First-principles data

crystal	symmetry	method	result
In2Ga3N5 (indium gallium nitride)	P2_1	r2SCAN	cell volume per atom 12.9 Å3/atom
NaMo2O4 (sodium molybdenum oxide)	C2/c	r2SCAN+U	shear modulus μ 40 GPa; Young's modulus (Y) 107 GPa